Computed values

When a Zn atom (with a share of the trapped electrons; neighbours O at 1.87 and 2.07 Å; H at 2.20 Å; nearest metal Ga at 2.32 Å; 1.87 Å from the defect) at an O vacancy holding one H (charge -1; as H on metal; the missing O was bonded to 1 Ga and 2 Zn; nearest metals Zn at 1.9 Å, Ga at 2.0 Å, Zn at 2.1 Å, Ga at 2.6 Å and Zn at 2.9 Å) in amorphous form of InGaZnO4 is calculated with LAK ΔSCF on r2SCAN geometries (remark: not checked against measurements; a learned potential made the glass; metals trap two of the electrons, and in HSE06 such forms are almost never as stable as charge +1; includes a lasting rearrangement of the glass; without the cell's charged background, about 0.2 eV higher per unit of positive charge), the Zn 2p core-level shift (CLS) from the mean Zn binding energy in the pristine film is 0.40 eV. We ran PBEsol ΔSCF on r2SCAN geometries on Na on Zn's site in wurtzite ZnO (space group P63mc) (charge -1, atom: Zn with 4 O at 1.91 to 1.99 Å, 3.2 Å from the defect) (remark: such values missed their lab check, which had only other elements) and found that its Zn 2p XPS chemical shift relative to the defect-free host is -0.50 eV. When a Zn atom (neighbours O at 2.00, 2.07, 2.09 and 2.15 Å; H at 1.66 Å; nearest metal Zn at 2.85 Å; 1.66 Å from the defect) at interstitial H (charge -1; as H on metal; nearest metals Zn at 1.7 Å, Zn at 1.7 Å, Ga at 2.5 Å, Zn at 3.0 Å and Ga at 3.2 Å) in amorphous 1:1:2 indium-gallium-zinc oxide is calculated with LAK ΔSCF on r2SCAN geometries (remark: not checked against measurements; a learned potential made the glass; usually not the lowest form at this charge; without the cell's charged background, about 0.2 eV higher per unit of positive charge), the Zn 2p core-level shift (CLS) from the mean Zn binding energy in the pristine film is -0.09 eV. When a Zn atom (neighbours O at 1.98, 2.06, 2.09 and 2.19 Å; H at 1.81 Å; nearest metal In at 3.15 Å; 1.81 Å from the defect) at interstitial H (charge -1; as H on metal; nearest metals Zn at 1.8 Å, In at 1.9 Å, Ga at 2.9 Å, Zn at 3.1 Å and In at 3.1 Å) in amorphous In-Ga-Zn oxide (In:Ga:Zn = 3:2:1) is calculated with LAK ΔSCF on r2SCAN geometries (remark: not checked against measurements; a learned potential made the glass; usually not the lowest form at this charge; without the cell's charged background, about 0.2 eV higher per unit of positive charge), the Zn 2p core-level shift (CLS) from the mean Zn binding energy in the pristine film is -0.15 eV. When a Zn atom (neighbours O at 1.91, 1.96, 1.97 and 2.11 Å; nearest metal Ga at 3.07 Å; 3.98 Å from the defect) at an O vacancy (charge +2; the missing O was bonded to 2 In, 1 Ga and 1 Zn; nearest metals Ga at 2.1 Å, In at 2.3 Å, Zn at 2.5 Å, In at 2.7 Å and Ga at 3.6 Å) in amorphous In-Ga-Zn oxide (In:Ga:Zn = 1:3:2) is calculated with r2SCAN ΔSCF (remark: not checked against measurements; a learned potential made the glass; includes a lasting rearrangement of the glass; without the cell's charged background, about 0.2 eV higher per unit of positive charge), the Zn 2p core-level shift (CLS) from the mean Zn binding energy in the pristine film is -0.02 eV. When the nearest metal to an H on metal at an O vacancy holding one H (charge -1; with two electrons trapped on metals) in amorphous Ga-Zn mixed oxide with a molar Ga-to-Zn ratio of 1:5 is calculated with HSE06 ΔSCF on r2SCAN geometries (remark: not checked against measurements; a learned potential made the glass; without the cell's charged background, about 0.2 eV higher per unit of positive charge; some sites may ionize in a larger cell; most sites are probably less stable than at charge +1), the mean Zn 2p core-level binding-energy shift over 5 Zn sites (relative to the Zn mean in the defect-free film) is 0.02 eV, the minimum Zn 2p core-level binding-energy shift over 5 Zn sites (relative to the Zn mean in the defect-free film) is -0.40 eV and the highest zinc 2p binding-energy shift among the 5 sites occupied by zinc, with that element's mean in the defect-free film taken as zero is 0.43 eV. We ran LAK ΔSCF on r2SCAN geometries on a Zn atom (neighbours O at 1.91, 1.94 and 2.05 Å; nearest metal Zn at 2.74 Å; 3.91 Å from the defect) at interstitial H (charge +1; as a hydroxyl; nearest metals Zn at 2.3 Å, Zn at 2.4 Å, Zn at 2.5 Å, Zn at 2.6 Å and Zn at 2.7 Å) in amorphous In-Zn mixed oxide with a molar In-to-Zn ratio of 1:3 (remark: not checked against measurements; a learned potential made the glass; without the cell's charged background, about 0.2 eV higher per unit of positive charge) and found that its Zn 2p core-level shift (CLS) from the mean Zn binding energy in the pristine film is 0.97 eV.